Computed values

TiO2 (amorphous), reaction Ti-O + HF → Ti-F + H-O of one molecule with one Ti-O bond, reactant state with the molecule at the site, one scissile bond of 1.78 Å picked for a low-energy TS, attacked Ti centre bearing 5 O, departing O bearing 2 Ti at 131° to the scissile bond by r2SCAN+rVV10 (remark: a learned potential made the glass; other bonds change too) -> leaving-group distance d(Ti–O_lg) at the attacked Ti 1.82 Å, distance of the molecule's fluorine atom from the attacked titanium atom 2.81 Å, d(F_molecule–H_transferred) 0.97 Å, interatomic distance between the departing O and the migrating H 1.59 Å